DFT results

At the MACE-MPA-0 (machine-learned potential) level, Sb substituting for Cr in WCr4Ga (space group F-43m) (1 in 16) shows a substitution energy of 1.62 eV.

At the HSE level, ZrRh₃Zn₂ (101̄0) (space group No. 164) (11.3 Å film) shows a density of states within about 0.2 eV of the Fermi level of 0.302 states/eV per atom.